Simulation summary

Crystal  Space group  System  Functional  Wavenumber of the lowest-lying optical phonon at the Brillouin zone centre (negative if imaginary) [cm⁻¹]
VPbO2  R-3m  under uniaxial strain of +1% in the [11-20] direction  GGA-PBEsol  33.08